compound  symmetry  system  method  remark  DOS within ~0.4 eV of EF [states/eV per atom]
Y₆CoSn₂  P31m, trigonal  neutral Y on the Sn site (YSn), 27-atom host supercell  r2SCAN+rVV10+SOC  -  1.008
As10Te3  R-3m  -  r2SCAN+D3(BJ)  -  0.153
TiNb₂TaC₄  P4/mmm, tetragonal  neutral vacant C site (VC) (next to 4 Nb and 2 Ta), 32-atom host supercell  r2SCAN+SOC  -  0.316
ScPt₂Zn₂Ga₂  R3̄m, rhombohedral  neutral Sc on the Ga site (ScGa), 28-atom host supercell  DFT-PBEsol  -  0.434
Hf₃Ta₂NbC₆  P3̄m1, trigonal  neutral vacant Hf site (VHf) (site 1 of 2), 36-atom host supercell  HSE12s  -  0.190
Sn2Si5C4Ge3  P1  neutral Si vacancy (site 2 of 5), 28-atom cell  HISS  -  0.068
Zr₃N₂S  P6₃/mmc, hexagonal  -  DFT-HSE06  -  0.236
Ti₄O₅  I4/m, tetragonal  Pb atom occupying a Ti lattice site (PbTi), 1-in-16 replacement  DFT-HSE06  doubtful: the cell isn't fully relaxed  0.227